Computed values

Calculations on monoclinic Ni$_{4}$Rh$_{3}$ (space group C2/m) with r²SCAN yield a magnetisation of 0.84 T and a spin polarisation at Fermi level of -52 %.
With r²SCAN, we obtain for orthorhombic TaCoNiRh (space group Pmmm) a magnetisation of 0.20 T and a spin polarisation at Fermi level of -83 %.
With r²SCAN, we obtain for tetragonal NiIr$_{2}$Cu (space group P4mm) a magnetisation of 0.12 T and a spin polarisation at Fermi level of -17 %.
With r²SCAN, we obtain for tetragonal Mn$_{12}$Zn$_{4}$CN$_{3}$ (space group P4/mmm) a magnetisation of 0.70 T and a spin polarisation at Fermi level of -46 %.
Calculations on Fe2Ge (space group P-62m) with r²SCAN yield a magnetisation of 1.38 T and a spin polarisation at Fermi level of -54 %.
With r²SCAN, we obtain for monoclinic LiCr$_{5}$Se$_{8}$ (space group Cm) a magnetisation of 0.56 T.
Calculations on hexagonal LaRu$_{3}$Ga$_{2}$ (space group P6/mmm) with r²SCAN yield a magnetisation of 0.26 T and a spin polarisation at Fermi level of -19 %.
With r2SCAN+rVV10, we obtain for monoclinic C$_{12}$H$_{12}$Cl$_{2}$CuN$_{8}$O$_{8}$ (space group C2/m) a magnetisation of 0.027 T.
With r2SCAN+U, we obtain for monoclinic Mg$_{2}$CrSbO$_{6}$ (space group P2$_{1}$/m) a magnetisation of 0.34 T.
Calculations on monoclinic Rb$_{3}$Ce$_{2}$CrS$_{6}$ (space group C2/m) with r2SCAN+rVV10 yield a magnetisation of 0.18 T.
Calculations on Cs2Cu3FeF12 (space group C2/m) with r2SCAN+U yield a magnetisation of 0.13 T and a spin polarisation at Fermi level of 81 %.
With r²SCAN, we obtain for tetragonal Pd$_{5}$PtAg$_{4}$ (space group P4/mmm) a magnetisation of 0.068 T and a spin polarisation at Fermi level of -32 %.